Computed values

| compound | space group | method | result | lab value |
|---|---|---|---|---|
| orthorhombic NaO3TeTl | Iba2 | r2SCAN+rVV10 | calculated least direct gap 3.03 eV | - |
| KIO3 | P-421c | DFT-HSE06 | calculated least direct gap 4.12 eV | KIO3 (P1): optical gap 4.02 eV (single crystal, 298 K, optical absorption edge) |
| Pb(SCN)2 | Pm | DFT-HSE06 | calculated least direct gap 3.68 eV | - |
| trigonal Be10P2Se7 | P3m1 | DFT-HSE06 | calculated least direct gap 2.70 eV | - |
| monoclinic GaIn2S3 | Cm | DFT-HSE06 | calculated least direct gap 2.34 eV; density 3.95 g/cm³ | - |
| monoclinic Br2O5Sb4 | P21/c | DFT-HSE06 | calculated least direct gap 3.73 eV | - |
| tetragonal OsPdSn2Ta2 | P-4m2 | DFT-HSE06 | calculated least direct gap 1.47 eV | - |
| rhombohedral Ag3Na3Sb2 | R-3m | DFT-PBE | calculated least direct gap 0.60 eV | - |
| trigonal Mg5Sb4Sr | P-3m1 | DFT-HSE06 | calculated least direct gap 1.84 eV | - |
| monoclinic BaBr6CsSc | P21 | DFT-HSE06 | calculated least direct gap 4.66 eV | - |
| monoclinic Li4Na5S12Ta3 | P2/c | DFT-HSE06 | calculated least direct gap 2.66 eV; density 3.86 g/cm³ | - |
| TeCl | R-3m | DFT-HSE06 | calculated least direct gap 1.38 eV | - |
| hexagonal Al3As4LiZn | P63mc | HSE06+D3 | calculated least direct gap 2.24 eV; density 4.16 g/cm³ | - |
| tetragonal ordered Ba0.5Ca0.5HI | P4mm | DFT-HSE06 | calculated least direct gap 3.81 eV | - |
| tetragonal Ag2HgS4Ti | I-4 | DFT-HSE06 | calculated least direct gap 2.17 eV; calculated band gap with spin-orbit coupling 1.65 eV | - |
| trigonal ClIZn | P31 | DFT-HSE06 | calculated least direct gap 4.41 eV | - |
| tetragonal BaSn4Te5 | I4/m | DFT-HSE06 | calculated least direct gap 1.10 eV | - |
| hexagonal Cl6Sn2Sr | P-62m | DFT-HSE06 | calculated least direct gap 3.43 eV | - |
| trigonal Cs2I3Tl | P-3m1 | DFT-HSE06 | calculated least direct gap 3.98 eV | - |
| LiLaTi2O6 | R3 | DFT-PBEsol | calculated least direct gap 2.80 eV | - |
| orthorhombic AgK2P | Cmcm | DFT-HSE06 | calculated least direct gap 1.94 eV | - |
| Hg3GeF6 | R-3 | DFT-HSE06 | calculated least direct gap 3.37 eV | - |
| orthorhombic BiBrCdO2 | Cmcm | DFT-HSE06 | calculated least direct gap 3.27 eV; density 7.32 g/cm³; energy above competing phases 63 meV/atom | - |
| tetragonal Cl6NaRb2Sb | I4/m | r2SCAN+rVV10 | calculated least direct gap 3.67 eV | - |